First-principles data

compound; space group; case; method; remark; result; experiment
PbS2; R-3m, No. 166; -; r²SCAN+rVV10; -; magnetic moment 0.0 μ_B/atom; -
Bi2O6U; P-3m1, No. 164; -; r2SCAN meta-GGA; -; mean atomic volume 14 Å3/atom; -
H/Si(111) at −1% strain; -; -; VASP (PBE); counted from the hydrogen-terminated face; induced surface stress 0.000 N/m; -
Ca2CoMnSi2; P-4m2, No. 115; NM calculation; r2SCAN meta-GGA; -; mean atomic volume 19 Å3/atom; -
MoO4Tl2; C2, No. 5; -; r2SCAN meta-GGA; -; "depth of the electron polaron state below the conduction band minimum 1.71 eV; self-trapping energy of the electron polaron 0.60 eV; depth of the self-trapped electron level on Mo 1.71 eV"; -
CN/3C-SiC(111) (C face, ε = −1%); -; -; DFT (PBEsol); counted from the hydrogen-terminated face; induced surface stress -2.54 N/m; -
S2Th3; I4/mmm, No. 139; -; DFT (PBE); -; magnetic moment 0.0 μ_B/atom; -
(11-20)-oriented hexagonal CW surface; P-6m2, No. 187; -; r²SCAN+rVV10; -; electron work function 4.8 eV; CW (P-6m2): work function = 3.6 eV (Richardson value, A = 2.7 A/cm2K2, thermionic emission)